{"compound": "Bi₅SbAs₃Se₃", "space_group": "Cm, monoclinic", "method": "BEEF-vdW", "remark": "doubtful: it includes the strain energy of another functional's geometry", "mixing energy relative to Bi₂AsSe and Sb₂AsSe in the R-3m structure [meV atom⁻¹]": 0.972}